Simulation summary

Within r2SCAN+D3(BJ)-ATM, Cs2H6InNa in #225 (external pressure of 1.5 GPa) (remark: without LO-TO splitting) is found to have a top zone-centre optical mode of 1405 1/cm.
Within DD-RSH-CAM, O2TeY2 in #139 is found to have a calculated VBM–CBM gap of 1.87 eV.
AgSbSe in #62 was studied in HSE03, where its calculated VBM–CBM gap equals 0.47 eV.
Within HSE06@PBE, BGa2P3 in #119 (in the Al2BP3 lattice) is found to have a calculated direct band gap of 1.489 eV.
Within SOGGA, Hg3Zn2Al in Cmmm (remark: doubtful: it relaxed to a cell whose proportions differ from the given one's by over 8%) is found to have a calculated VBM–CBM gap of 0.00 eV.
Pt2Co5NiGe4 in Fmm2 was studied in HSE06 (remark: doubtful: the cell isn't fully relaxed), where its V/N equals 13.8 Å³ per atom.
Within PBEsol, CRuTiV in #164 is found to have a lowest optical phonon frequency at Γ (imaginary shown as negative) of 39.10 1/cm, a phonon-induced electrical resistivity parallel to the basal plane at room temperature of 32.49 uOhm cm, a c-axis resistivity due to electron-phonon scattering at room temperature of 90.65 uOhm cm, an electron-phonon coupling constant λ of 0.657 and an electronic MFP λ_e (T = 300 K) of 2.645 nm.
Within r2SCAN, BGaIn4Sb6 in #21 is found to have an E_f of -0.04 eV atom⁻¹.